Simulation summary

At the LAK on r2SCAN geometries level, an O atom (neighbours Ga at 1.86 Å (which has 4 O), Ga at 1.90 Å (4 O), Ga at 1.97 Å (3 O); 2.76 Å from the defect) at an O vacancy (charge +1; the missing O was bonded to 2 Ga and 1 Zn; nearest metals Ga at 1.8 Å, Zn at 2.0 Å, Ga at 2.7 Å, Ga at 3.2 Å and Ga at 3.7 Å) in a-GaZnO (Ga:Zn = 5:1) (remark: not checked against measurements; a learned potential made the glass; this form is never the stable one in HSE06) shows an isotropic ¹⁷O hyperfine coupling of -82.0 MHz, a principal ¹⁷O hyperfine value (smallest in size) of -68.0 MHz, a principal ¹⁷O hyperfine value (middle in size) of -69.0 MHz and a principal ¹⁷O hyperfine value (largest in size) of -108 MHz.
At the LAK on r2SCAN geometries level, an O atom (neighbours Ga at 1.84 Å (which has 3 O), In at 2.06 Å (5 O), In at 2.11 Å (6 O); 2.64 Å from the defect) at an O vacancy (charge +1; the missing O was bonded to 1 In, 2 Ga and 1 Zn; nearest metals Ga at 1.8 Å, Zn at 2.1 Å, In at 2.3 Å, Ga at 2.3 Å and Ga at 3.4 Å) in a-InGaZnO$_{4}$ (remark: not checked against measurements; a learned potential made the glass; it may ionize in a larger cell; this form is never the stable one in HSE06) shows an isotropic ¹⁷O hyperfine coupling of -48.1 MHz, a principal ¹⁷O hyperfine value (smallest in size) of -39.4 MHz, a principal ¹⁷O hyperfine value (middle in size) of -39.4 MHz and a principal ¹⁷O hyperfine value (largest in size) of -65.5 MHz.
According to HSE06 on r2SCAN geometries, an O atom (neighbours Zn at 1.89 Å (which has 2 O), Zn at 1.97 Å (4 O), Zn at 2.00 Å (4 O), Zn at 2.12 Å (4 O); 3.31 Å from the defect) at an O vacancy (charge +1; the missing O was bonded to 4 Zn; nearest metals Zn at 1.7 Å, Zn at 1.9 Å, Zn at 2.1 Å, Zn at 2.5 Å and Zn at 3.4 Å) in a-GaZnO (Ga:Zn = 1:5) (remark: not checked against measurements; a learned potential made the glass; this form is never the stable one in HSE06) has an isotropic ¹⁷O hyperfine coupling of -35.9 MHz, a principal ¹⁷O hyperfine value (smallest in size) of -21.8 MHz, a principal ¹⁷O hyperfine value (middle in size) of -22.3 MHz and a principal ¹⁷O hyperfine value (largest in size) of -63.6 MHz.
According to LAK on r2SCAN geometries, an O atom (neighbours Zn at 1.88 Å (which has 4 O), Zn at 1.90 Å (4 O), In at 2.04 Å (3 O); 3.71 Å from the defect) at an O vacancy (charge +1; the missing O was bonded to 1 In and 2 Zn; nearest metals In at 1.7 Å, Zn at 2.1 Å, Zn at 2.7 Å, In at 3.6 Å and In at 3.6 Å) in a-InZnO (In:Zn = 5:1) (remark: not checked against measurements; a learned potential made the glass; this form is never the stable one in HSE06) has an isotropic ¹⁷O hyperfine coupling of -27.7 MHz, a principal ¹⁷O hyperfine value (smallest in size) of -16.8 MHz, a principal ¹⁷O hyperfine value (middle in size) of -17.4 MHz and a principal ¹⁷O hyperfine value (largest in size) of -48.8 MHz.
At the HSE06 on r2SCAN geometries level, an O atom (neighbours Ga at 1.86 Å (which has 4 O), In at 2.13 Å (4 O), In at 2.44 Å (6 O), In at 2.44 Å (6 O); 2.93 Å from the defect) at an O vacancy (charge +1; the missing O was bonded to 3 In and 1 Ga; nearest metals In at 1.9 Å, In at 2.3 Å, In at 2.5 Å, Ga at 2.8 Å and In at 3.8 Å) in amorphous oxide with a metal composition of In:Ga:Zn = 3:2:1 (remark: not checked against measurements; a learned potential made the glass; it may ionize in a larger cell; this form is never the stable one in HSE06) shows an isotropic ¹⁷O hyperfine coupling of -51.1 MHz, a principal ¹⁷O hyperfine value (smallest in size) of -39.4 MHz, a principal ¹⁷O hyperfine value (middle in size) of -39.6 MHz and a principal ¹⁷O hyperfine value (largest in size) of -74.4 MHz.
At the LAK on r2SCAN geometries level, an O atom (neighbours Zn at 1.99 Å (which has 4 O), In at 2.06 Å (4 O), In at 2.18 Å (6 O), In at 2.18 Å (6 O); 3.22 Å from the defect) at an O vacancy (charge +1; the missing O was bonded to 3 In and 1 Zn; nearest metals Zn at 2.0 Å, In at 2.1 Å, In at 2.6 Å, In at 3.1 Å and Zn at 3.6 Å) in amorphous oxide with a metal composition of In:Ga:Zn = 4:2:3 (remark: not checked against measurements; a learned potential made the glass; it may ionize in a larger cell; this form is never the stable one in HSE06) shows an isotropic ¹⁷O hyperfine coupling of -37.9 MHz, a principal ¹⁷O hyperfine value (smallest in size) of -30.9 MHz, a principal ¹⁷O hyperfine value (middle in size) of -31.2 MHz and a principal ¹⁷O hyperfine value (largest in size) of -51.7 MHz.
At the HSE06 on r2SCAN geometries level, an O atom (neighbours Ga at 1.86 Å (which has 3 O), In at 2.21 Å (6 O), In at 2.21 Å (6 O), In at 2.40 Å (6 O); 3.1 Å from the defect) at an O vacancy (charge +1; the missing O was bonded to 1 In and 2 Ga; nearest metals Ga at 1.7 Å, In at 1.9 Å, Ga at 2.5 Å, Ga at 3.3 Å and In at 3.4 Å) in a-InGaO (In:Ga = 1:1) (remark: not checked against measurements; a learned potential made the glass; this form is never the stable one in HSE06) shows an isotropic ¹⁷O hyperfine coupling of -24.5 MHz, a principal ¹⁷O hyperfine value (smallest in size) of -17.6 MHz, a principal ¹⁷O hyperfine value (middle in size) of -17.8 MHz and a principal ¹⁷O hyperfine value (largest in size) of -38.1 MHz.
At the HSE06 on r2SCAN geometries level, an O atom (neighbours Zn at 1.97 Å (which has 5 O), In at 2.06 Å (3 O), In at 2.28 Å (6 O); 3.36 Å from the defect) at an O vacancy (charge +1; the missing O was bonded to 2 In and 2 Zn; nearest metals In at 1.8 Å, In at 2.3 Å, Zn at 2.5 Å, Zn at 2.9 Å and Zn at 2.9 Å) in a-InZnO (In:Zn = 1:3) (remark: not checked against measurements; a learned potential made the glass; it may ionize in a larger cell; this form is never the stable one in HSE06) shows an isotropic ¹⁷O hyperfine coupling of -45.6 MHz, a principal ¹⁷O hyperfine value (smallest in size) of -30.7 MHz, a principal ¹⁷O hyperfine value (middle in size) of -31.1 MHz and a principal ¹⁷O hyperfine value (largest in size) of -75.2 MHz.
According to DFT-r2SCAN, an O atom (neighbours In at 2.06 Å (which has 6 O), In at 2.08 Å (5 O), In at 2.09 Å (5 O); 2.51 Å from the defect) at interstitial H (charge 0; as H on metal; nearest metals Ga at 2.2 Å, Ga at 2.9 Å, In at 3.1 Å, Ga at 3.3 Å and Ga at 3.3 Å) in a-InGaO (In:Ga = 1:5) (remark: a learned potential made the glass; the structure isn't a minimum in HSE06; this form is never the stable one in HSE06) has an isotropic ¹⁷O hyperfine coupling of -21.4 MHz, a principal ¹⁷O hyperfine value (smallest in size) of -15.8 MHz, a principal ¹⁷O hyperfine value (middle in size) of -16.0 MHz and a principal ¹⁷O hyperfine value (largest in size) of -32.3 MHz.
At the DFT-r2SCAN level, an O atom (neighbours Ga at 1.87 Å (which has 4 O), Ga at 1.89 Å (4 O), Zn at 1.94 Å (4 O); 2.47 Å from the defect) at an O vacancy (charge +1; the missing O was bonded to 1 In, 1 Ga and 1 Zn; nearest metals Ga at 1.7 Å, Zn at 1.9 Å, In at 2.1 Å, Zn at 3.3 Å and In at 3.4 Å) in amorphous oxide with a metal composition of In:Ga:Zn = 2:1:2 (remark: not checked against measurements; a learned potential made the glass; this form is never the stable one in HSE06) shows an isotropic ¹⁷O hyperfine coupling of -66.0 MHz, a principal ¹⁷O hyperfine value (smallest in size) of -57.2 MHz, a principal ¹⁷O hyperfine value (middle in size) of -57.3 MHz and a principal ¹⁷O hyperfine value (largest in size) of -83.4 MHz.
According to HSE06 on r2SCAN geometries, an O atom (neighbours Ga at 1.86 Å (which has 3 O), Ga at 1.88 Å (4 O), In at 2.25 Å (6 O); 2.88 Å from the defect) at an O vacancy (charge +1; the missing O was bonded to 1 In and 2 Ga; nearest metals Ga at 1.8 Å, Ga at 1.9 Å, In at 2.0 Å, Ga at 3.0 Å and Ga at 3.3 Å) in a-InGaO (In:Ga = 1:2) (remark: not checked against measurements; a learned potential made the glass; this form is never the stable one in HSE06) has an isotropic ¹⁷O hyperfine coupling of -61.0 MHz, a principal ¹⁷O hyperfine value (smallest in size) of -51.3 MHz, a principal ¹⁷O hyperfine value (middle in size) of -51.7 MHz and a principal ¹⁷O hyperfine value (largest in size) of -80.1 MHz.
At the LAK on r2SCAN geometries level, an O atom (neighbours Ga at 1.82 Å (which has 4 O), Ga at 1.89 Å (4 O), In at 2.31 Å (4 O); 2.71 Å from the defect) at an O vacancy (charge +1; the missing O was bonded to 1 In and 2 Ga; nearest metals In at 1.2 Å, Ga at 2.6 Å, Ga at 3.1 Å, Ga at 3.3 Å and Zn at 3.4 Å) in amorphous oxide with a metal composition of In:Ga:Zn = 1:4:1 (remark: not checked against measurements; a learned potential made the glass; this form is never the stable one in HSE06) shows an isotropic ¹⁷O hyperfine coupling of -97.0 MHz, a principal ¹⁷O hyperfine value (smallest in size) of -86.0 MHz, a principal ¹⁷O hyperfine value (middle in size) of -86.0 MHz and a principal ¹⁷O hyperfine value (largest in size) of -119 MHz.
At the LAK on r2SCAN geometries level, an O atom (neighbours Zn at 1.97 Å (which has 3 O), Zn at 2.03 Å (4 O), In at 2.17 Å (5 O), In at 2.43 Å (4 O); 3.01 Å from the defect) at an O vacancy (charge +1; the missing O was bonded to 1 In and 2 Zn; nearest metals Zn at 1.9 Å, In at 2.0 Å, Zn at 2.4 Å, Zn at 2.8 Å and In at 3.4 Å) in amorphous In-Ga-Zn oxide (In:Ga:Zn = 1:1:2) (remark: not checked against measurements; a learned potential made the glass; this form is never the stable one in HSE06) shows an isotropic ¹⁷O hyperfine coupling of -76.0 MHz, a principal ¹⁷O hyperfine value (smallest in size) of -64.0 MHz, a principal ¹⁷O hyperfine value (middle in size) of -65.0 MHz and a principal ¹⁷O hyperfine value (largest in size) of -100 MHz.
According to HSE06 on r2SCAN geometries, an O atom (neighbours Ga at 1.84 Å (which has 3 O), In at 2.10 Å (6 O), In at 2.11 Å (5 O); 3.34 Å from the defect) at an O vacancy (charge +1; the missing O was bonded to 2 In and 2 Ga; nearest metals Ga at 1.8 Å, In at 2.5 Å, Ga at 2.6 Å, In at 2.8 Å and Ga at 3.4 Å) in amorphous In-Ga oxide (In:Ga = 2:1) (remark: not checked against measurements; a learned potential made the glass; it may ionize in a larger cell; this form is never the stable one in HSE06) has an isotropic ¹⁷O hyperfine coupling of -48.8 MHz, a principal ¹⁷O hyperfine value (smallest in size) of -42.9 MHz, a principal ¹⁷O hyperfine value (middle in size) of -43.4 MHz and a principal ¹⁷O hyperfine value (largest in size) of -60.0 MHz.
At the LAK on r2SCAN geometries level, an O atom (neighbours Ga at 1.90 Å (which has 4 O), Ga at 1.93 Å (3 O), Zn at 2.12 Å (5 O), In at 2.48 Å (6 O); 2.84 Å from the defect) at an O vacancy (charge +1; the missing O was bonded to 1 In and 2 Ga; nearest metals Ga at 1.7 Å, In at 2.1 Å, Ga at 2.6 Å, Ga at 2.6 Å and Ga at 3.4 Å) in amorphous oxide with a metal composition of In:Ga:Zn = 2:3:1 (remark: not checked against measurements; a learned potential made the glass; this form is never the stable one in HSE06) shows an isotropic ¹⁷O hyperfine coupling of -79.0 MHz, a principal ¹⁷O hyperfine value (smallest in size) of -65.0 MHz, a principal ¹⁷O hyperfine value (middle in size) of -65.0 MHz and a principal ¹⁷O hyperfine value (largest in size) of -107 MHz.
At the HSE06 on r2SCAN geometries level, an O atom (neighbours Ga at 1.84 Å (which has 3 O), Zn at 2.00 Å (4 O), In at 2.40 Å (5 O), In at 2.46 Å (6 O); 2.54 Å from the defect) at an O vacancy (charge +1; the missing O was bonded to 1 Ga and 3 Zn; nearest metals Ga at 1.8 Å, Zn at 1.9 Å, Zn at 2.4 Å, Zn at 2.4 Å and Zn at 3.3 Å) in amorphous oxide with a metal composition of In:Ga:Zn = 2:1:3 (remark: not checked against measurements; a learned potential made the glass; it may ionize in a larger cell; this form is never the stable one in HSE06) shows an isotropic ¹⁷O hyperfine coupling of -37.1 MHz, a principal ¹⁷O hyperfine value (smallest in size) of -26.5 MHz, a principal ¹⁷O hyperfine value (middle in size) of -26.9 MHz and a principal ¹⁷O hyperfine value (largest in size) of -58.0 MHz.